Simulation summary

NiSi [Pnma], free-standing 0.77 nm thick (100) film, 12 atomic layers, both faces Si-terminated and cut 0.87 Å above the next Ni layer, with 5.4 N atoms/nm² adsorbed in an ordered layer on the top face, 300 K, current along [010], by projection on atomic spheres; r²SCAN (remark: partly reconstructed from the ideal cut); proportion of the total ballistic conductance G_bal in the nitrogen adlayer: 4.5 %; ballistic conductance projected onto layer 1 from the top (Si), normalised to the total: 1.6 %; ballistic conductance projected onto layer 2 from the top (Ni), normalised to the total: 15.0 %; ballistic conductance projected onto layer 3 from the top (Ni), normalised to the total: 10.8 %; ballistic conductance projected onto layer 4 from the top (Si), normalised to the total: 2.6 %; ballistic conductance projected onto layer 5 from the top (Si), normalised to the total: 2.6 %
RhAl [Pm-3m], isolated [111] nanowire with a diameter of 0.96 nm, made, periodic Al14Rh14 cell of 28 atoms, current parallel to the wire at 300 K, weighted by atomic-sphere projections; r²SCAN; G_undercoordinated/G_total (ballistic): 82.0 %
NiAl [Pm-3m], isolated 0.61 nm thick (110) slab, slab of 3 atomic layers, ordered H adlayer (8.6 atoms/nm²) on the top surface, 300 K, transport along [001], projected onto atomic spheres; r²SCAN; proportion of the total ballistic conductance G_bal in the hydrogen adlayer: 0.7 %; layer-resolved ballistic conductance fraction (layer 1 from the top, mixed Al–Ni plane): 26.7 %; layer-resolved ballistic conductance fraction (layer 2 from the top, mixed Al–Ni plane): 33.7 %; layer-resolved ballistic conductance fraction (layer 3 from the top, mixed Al–Ni plane): 38.9 %
Cu [Fm-3m], isolated [110] nanowire with a diameter of 0.76 nm, made, longitudinal transport at 300 K, 10 atoms per period, from projections onto atom-centered spheres; r²SCAN; G_undercoordinated/G_total (ballistic): 80.0 %
Rh [Fm-3m], isolated 0.67 nm thick (110) slab, slab of 5 atomic layers, ordered O adlayer (9.8 atoms/nm²) on the top surface, 300 K, transport along [1-10], projected onto atomic spheres; r²SCAN (remark: magnetic here, unlike the bulk, perhaps spuriously; functionals differ widely on its moments); proportion of the total ballistic conductance G_bal in the oxygen adlayer: 2.5 %; fraction of the ballistic conductance carried by layer 1 from the top: 18.5 %; fraction of the ballistic conductance carried by layer 2 from the top: 17.5 %; fraction of the ballistic conductance carried by layer 3 from the top: 17.2 %; fraction of the ballistic conductance carried by layer 4 from the top: 22.2 %; fraction of the ballistic conductance carried by layer 5 from the top: 22.1 %
MoSi2 [I4/mmm], isolated 1.78 nm thick (101) slab, 18 atomic layers thick, Si surface and Mo subsurface layers 0.99 Å apart on each side before relaxation, [010] transport at 300 K, resolved by projection onto atom-centered spheres; r²SCAN; ballistic conductance projected onto layer 7 from the top (Si), normalised to the total: 0.4 %; ballistic conductance projected onto layer 8 from the top (Mo), normalised to the total: 5.0 %; ballistic conductance projected onto layer 9 from the top (Si), normalised to the total: 0.4 %
CoSi2 [Fm-3m], isolated 0.61 nm thick (111) slab, 6 atomic layers, Si termination top and bottom, bulk-truncated d_12(Si–Co) = 0.77 Å, ordered H adatoms (8.2 nm⁻²) on the top face only, 300 K, I ∥ [10-1], site-projected within atomic spheres; r²SCAN; proportion of the total ballistic conductance G_bal in the hydrogen adlayer: 0.6 %; ballistic conductance projected onto layer 1 from the top (Si), normalised to the total: 5.5 %; ballistic conductance projected onto layer 2 from the top (Co), normalised to the total: 27.1 %; ballistic conductance projected onto layer 3 from the top (Si), normalised to the total: 4.6 %; ballistic conductance projected onto layer 4 from the top (Si), normalised to the total: 6.7 %; ballistic conductance projected onto layer 5 from the top (Co), normalised to the total: 47.8 %
TiSi2 [Fddd], isolated [010] nanowire with a diameter of 1.32 nm, made, a < b < c setting, 81 atoms per repeat unit (Ti27Si54), T = 300 K, transport along the wire axis, projected onto atomic spheres; r²SCAN (remark: partly reconstructed from the ideal cut; the k-mesh may miscount a channel); G_undercoordinated/G_total (ballistic): 64.0 %
Ir [Fm-3m], free-standing 1.11 nm thick (111) film, 5 atomic layers, with 7.8 O atoms/nm² adsorbed in an ordered layer on the top face, 300 K, current along [10-1], by projection on atomic spheres; r²SCAN; proportion of the total ballistic conductance G_bal in the oxygen adlayer: 1.4 %; fraction of the ballistic conductance carried by layer 1 from the top: 17.5 %; fraction of the ballistic conductance carried by layer 2 from the top: 19.1 %; fraction of the ballistic conductance carried by layer 3 from the top: 16.7 %; fraction of the ballistic conductance carried by layer 4 from the top: 20.4 %; fraction of the ballistic conductance carried by layer 5 from the top: 25.0 %
WSi2 [I4/mmm], isolated 1.95 nm thick (001) slab, 15 atomic layers thick, Si surface and W subsurface layers 1.29 Å apart on each side before relaxation, [010] transport at 300 K, resolved by projection onto atom-centered spheres; r²SCAN; ballistic conductance projected onto layer 7 from the top (Si), normalised to the total: 0.6 %; ballistic conductance projected onto layer 8 from the top (W), normalised to the total: 9.7 %
Mo [Im-3m], isolated 1.78 nm thick (110) slab, slab of 8 atomic layers, ordered H adlayer (7.1 atoms/nm²) on the top surface, 300 K, transport along [1-1-1], projected onto atomic spheres; r²SCAN; fraction of the ballistic conductance carried by layer 6 from the top: 10.8 %; fraction of the ballistic conductance carried by layer 7 from the top: 10.1 %; fraction of the ballistic conductance carried by layer 8 from the top: 19.3 %
Al3Sc [Pm-3m], free-standing 2.36 nm thick (111) film, 10 atomic layers, 300 K, current along [10-1], by projection on atomic spheres; r²SCAN; layer-resolved ballistic conductance fraction (layer 1 from the top, mixed Al–Sc plane): 12.2 %; layer-resolved ballistic conductance fraction (layer 2 from the top, mixed Al–Sc plane): 11.1 %; layer-resolved ballistic conductance fraction (layer 3 from the top, mixed Al–Sc plane): 8.8 %; layer-resolved ballistic conductance fraction (layer 4 from the top, mixed Al–Sc plane): 8.5 %; layer-resolved ballistic conductance fraction (layer 5 from the top, mixed Al–Sc plane): 9.4 %
RuAl [Pm-3m], isolated 1.12 nm thick (111) slab, 13 atomic planes, Al termination on each side, ordered H adsorption on the top surface at 6.5 atoms nm⁻², [10-1] transport at 300 K, from projections onto atom-centered spheres; r²SCAN; ballistic conductance projected onto layer 12 from the top (Ru), normalised to the total: 16.2 %; ballistic conductance projected onto layer 13 from the top (Al), normalised to the total: 1.6 %
PtAl [P213], isolated 1.72 nm thick (110) slab, film of 30 atomic layers, two Al-terminated surfaces cut 0.65 Å above the underlying Al/Pt layer, conduction along [001] at 300 K, site-projected using atomic spheres; r²SCAN; ballistic conductance projected onto layer 7 from the top (Al), normalised to the total: 0.6 %; layer-resolved ballistic conductance fraction (layer 8 from the top, mixed Al–Pt plane): 4.5 %; ballistic conductance projected onto layer 9 from the top (Pt), normalised to the total: 4.4 %; ballistic conductance projected onto layer 10 from the top (Pt), normalised to the total: 4.1 %; layer-resolved ballistic conductance fraction (layer 11 from the top, mixed Al–Pt plane): 4.1 %; ballistic conductance projected onto layer 12 from the top (Al), normalised to the total: 0.4 %
Ta [Im-3m], isolated 2.98 nm thick (100) slab, decomposed using atomic-sphere projections, conduction along [001] at 300 K, film of 18 atomic planes; r²SCAN; fraction of the ballistic conductance carried by layer 7 from the top: 6.5 %; fraction of the ballistic conductance carried by layer 8 from the top: 6.3 %; fraction of the ballistic conductance carried by layer 9 from the top: 6.3 %
Au [Fm-3m], isolated 4.05 nm thick (111) slab, decomposed using atomic-sphere projections, conduction along [10-1] at 300 K, film of 17 atomic planes; r²SCAN; fraction of the ballistic conductance carried by layer 7 from the top: 5.9 %; fraction of the ballistic conductance carried by layer 8 from the top: 5.9 %; fraction of the ballistic conductance carried by layer 9 from the top: 5.9 %; fraction of the ballistic conductance carried by layer 10 from the top: 5.9 %; fraction of the ballistic conductance carried by layer 11 from the top: 5.9 %; fraction of the ballistic conductance carried by layer 12 from the top: 5.9 %